Computed values

Formula  System  Theory  Remark  E_sub (Ir replacing Ti, solid Ir and Ti as references) [eV]  Segregation energy E_seg with respect to the same type of site at a depth of 4.7 Å (negative if this site is favoured) [eV]
Ir_Ti defect 1.0 Å beneath the Si-terminated (111) surface of C54-TiSi2  axis convention a < b < c  BEEF-vdW on rescaled rev-vdW-DF2 geometries  the same calculation in rev-vdW-DF2 missed its lab check on pure metals; the clean surface is partly reconstructed  -0.13  -1.05